Formula	Case	Theory	Remark	Migration barrier of the Co interstitial or interstitialcy (along [-101]) [eV]
Co diffusion along the coincidence interface of Cu(111) with O-terminated α-quartz SiO₂(0001)	matched at 4:1 surface cells, rotated by 0°, SiO2 strained by 2.8% and 2.8%	r2SCAN meta-GGA	this method missed its lab check; an idealized interface; may depend on the cell's width	0.58